With TPSS, we obtain for the hafnium zirconium selenide Hf₃ZrSe₈ [C2/m] (remark: doubtful: it includes the strain energy of another functional's geometry) a heat of formation of -1.2 eV atom⁻¹.